monoclinic hafnium dioxide, pair made of Ti on the Hf site and S on the O site, charge -1, spin 1/2, on the O site with 3 Hf at a mean 2.08 Å, about C1 symmetry, nucleus: Ti with 5 O at 1.91 to 2.20 Å and 1 S at 2.31 Å, part of the defect and with the most spin
functional: HSE06
remark: transition-metal guests' couplings missed their lab check; much of the isotropic part may be the PAW potential's error; the orbital term is left out, and may be large
principal ⁴⁷Ti hyperfine value (smallest in size): 12.7 MHz
principal ⁴⁷Ti hyperfine value (middle in size): 23.5 MHz
principal ⁴⁷Ti hyperfine value (largest in size): 68.4 MHz
core-polarization part of the isotropic ⁴⁷Ti hyperfine coupling: 58.7 MHz